{"compound": "TaRuCN", "space_group": "P6_3mc", "method": "r2SCAN", "density [g cm⁻³]": 10.17, "⟨d_NN⟩ [Å]": 2.023, "lattice parameter a [Å]": 3.167, "c-axis lattice parameter [Å]": 11.58, "mean bond length between the Ta site and its 6 nearest neighbours [Å]": 2.229}
{"compound": "SnZrO4", "space_group": "Pc", "method": "PBEsol", "density [g cm⁻³]": 6.489, "⟨d_NN⟩ [Å]": 2.030, "lattice parameter a [Å]": 5.137, "unit cell dimension b [Å]": 5.027, "c-axis lattice parameter [Å]": 5.451, "lattice angle β of the conventional cell [deg]": 95.16}
{"compound": "NbFeCaBaO6", "space_group": "F-43m", "method": "PBE", "remark": "not the ground state", "density [g cm⁻³]": 5.371, "⟨d_NN⟩ [Å]": 2.168, "lattice parameter a [Å]": 8.052, "mean bond length between the Ba site and its 12 nearest neighbours [Å]": 2.847}
{"compound": "Nb4CN3", "space_group": "P-3m1", "method": "r2SCAN", "density [g cm⁻³]": 7.991, "⟨d_NN⟩ [Å]": 2.192}
{"compound": "NbZr5N6", "space_group": "P-3m1", "method": "r2SCAN", "density [g cm⁻³]": 7.406, "⟨d_NN⟩ [Å]": 2.272, "lattice parameter a [Å]": 3.223, "c-axis lattice parameter [Å]": 15.78, "mean bond length between the Zr site and its 6 nearest neighbours [Å]": 2.286}
{"compound": "Sn2SrCaO6", "space_group": "P4/mmm", "method": "PBEsol", "density [g cm⁻³]": 5.791, "c-axis lattice parameter [Å]": 4.042}
{"compound": "WNi3GeSi3", "space_group": "Pm", "method": "PBEsol", "density [g cm⁻³]": 8.331, "⟨d_NN⟩ [Å]": 2.347, "lattice parameter a [Å]": 5.665, "unit cell dimension b [Å]": 2.914, "c-axis lattice parameter [Å]": 6.242, "lattice angle β of the conventional cell [deg]": 91.02}
{"compound": "WZrSnTe6", "space_group": "P3m1", "method": "rev-vdW-DF2", "density [g cm⁻³]": 7.387, "⟨d_NN⟩ [Å]": 2.874, "lattice parameter a [Å]": 3.877, "c-axis lattice parameter [Å]": 20.02, "mean bond length between the Te site and its 3 nearest neighbours [Å]": 2.875}
{"compound": "TiLi8O6", "space_group": "R-3", "method": "PBE", "density [g cm⁻³]": 2.617, "⟨d_NN⟩ [Å]": 1.940, "lattice parameter a [Å]": 5.391, "c-axis lattice parameter [Å]": 15.08, "mean bond length between the Ti site and its 6 nearest neighbours [Å]": 2.019}
{"compound": "Ta2Ti3Si", "space_group": "P63/mmc", "method": "PBEsol", "density [g cm⁻³]": 9.286, "⟨d_NN⟩ [Å]": 2.648, "lattice parameter a [Å]": 5.053, "c-axis lattice parameter [Å]": 8.631, "mean bond length between the Ti site and its 6 nearest neighbours [Å]": 2.561}
{"compound": "Al2ScLuO6", "space_group": "P4/mmm", "method": "PBE", "density [g cm⁻³]": 6.294, "⟨d_NN⟩ [Å]": 1.978, "lattice parameter a [Å]": 5.167, "c-axis lattice parameter [Å]": 3.655, "mean bond length between the Sc site and its 12 nearest neighbours [Å]": 2.582}
{"compound": "Tl2SbBi", "space_group": "P4/mmm", "system": "P = 6 GPa", "method": "PBE+D3(BJ)", "density [g cm⁻³]": 11.57, "⟨d_NN⟩ [Å]": 3.246, "mean bond length between the Tl site and its 12 nearest neighbours [Å]": 3.354}
{"compound": "Ti2RuBiO6", "space_group": "R3", "method": "PBEsol", "density [g cm⁻³]": 7.374, "⟨d_NN⟩ [Å]": 2.013, "lattice parameter a [Å]": 5.452, "c-axis lattice parameter [Å]": 13.17, "mean radius of the first coordination shell around the titanium site [Å]": 1.989}
{"compound": "BaCd3Te4", "space_group": "Pm-3m", "method": "PBE", "density [g cm⁻³]": 6.028, "⟨d_NN⟩ [Å]": 3.237, "lattice parameter a [Å]": 6.474, "mean bond length between the Te site and its 6 nearest neighbours [Å]": 3.237}
{"compound": "AlTiN2", "space_group": "R3m", "method": "PBE", "density [g cm⁻³]": 3.722, "⟨d_NN⟩ [Å]": 1.935, "lattice parameter a [Å]": 3.168, "c-axis lattice parameter [Å]": 15.84, "mean bond length between the Ti site and its 4 nearest neighbours [Å]": 1.991}
{"compound": "B2 MgAg", "space_group": "Pm-3m", "method": "r2SCAN", "density [g cm⁻³]": 6.124, "⟨d_NN⟩ [Å]": 2.855, "lattice parameter a [Å]": 3.297, "mean bond length between the Mg site and its 8 nearest neighbours [Å]": 2.855, "expt.": "density = 6.089 g/cm³ (beta', single crystal, 150 K), a = 3.287 Å (CsCl type (B2))"}